* Li$_2$RbSb (R-3m): PBEsol c$_{13}$ 1.30 GPa, c$_{33}$ 26.38 GPa, c$_{44}$ 5.45 GPa, Hill-averaged Poisson ratio 0.202
* Nb$_3$W$_5$ (Cmmm): PBEsol electron-phonon coupling constant λ 0.207, mean free path of electrons at room temperature 21.93 nm
* AlGeS$_2$ (R-3m): r2SCAN D(E) averaged from about 0.2 eV below to about 0.2 eV above E$_F$ 0.183 states/eV per atom, average Fermi velocity 7.861 10⁵ m/s, direction-averaged Drude plasma frequency 4.103 eV, ω$_p$ (basal plane) 4.317 eV, ω$_p$ ∥ c 3.636 eV, direction-averaged ρλ 24.66 10⁻¹⁶ Ω m²
* IrPd$_3$Sc$_4$ (P4/mmm): r2SCAN (remark: doubtful) D(E) averaged from about 0.2 eV below to about 0.2 eV above E$_F$ 0.506 states/eV per atom
* 3R-S$_2$W: rVV10 theoretical band-gap energy 0.96 eV [observed: optical gap 2.07 eV (3R)]
* Ag$_4$PdPt$_3$ (C222): HISS D(E) averaged from about 0.4 eV below to about 0.4 eV above E$_F$ 0.372 states/eV per atom, formation energy referenced to the I41/amd phases of PdAg and PtAg -1.736 meV/atom
* Zr2InAl (P4/mmm): r2SCAN cell length a 3.075 angstrom, c 8.702 angstrom, ρ 6.545 g/cc, mean nearest-neighbour (NN) spacing 2.992 angstrom
* MgZnTe2 (R3m): PBEsol (remark: without LO-TO splitting) highest-frequency Γ mode without LO–TO splitting 265 cm^-1
* AgGa$_2$Ta (P4/mmm): HSE06 enthalpy of formation -0.07 eV atom⁻¹
* Cu$_3$Ni (Fm-3m), with the lattice vectors of Cu$_3$Al: PBEsol magnetic moment 0.00 μ_B/atom
* SiBiS3 (P-31m): LDA bulk modulus 33 GPa
* ordered Cd$_{0.8}$Mg$_{0.2}$S$_{0.8}$Te$_{0.2}$ (I-4m2): HISS theoretical band-gap energy 1.87 eV